[PET-OMAD-S (machine-learned potential)] Li2ClF in P4/mmm: E_mix (ref. LiF and LiCl, both Fm-3m) = 170.6 meV/atom